DFT results

ordered Sr₀.₅Ca₀.₅I₀.₇₅Br₁.₂₅ (space group No. 8)
functional: DFT-LDA
remark: doubtful: it includes the strain energy of another functional's geometry
E_f: -2.22 eV/atom

AlNi₂Y (space group No. 194)
functional: HSE06 hybrid DFT
E_f: -0.61 eV/atom

PbFeRuZr (space group No. 216)
functional: SevenNet-0 (machine-learned potential)
E_f: -0.07 eV/atom

ordered In₀.₅Al₀.₅P₀.₅Sb₀.₅ (space group No. 26)
functional: DFT-LDA
E_f: -0.26 eV/atom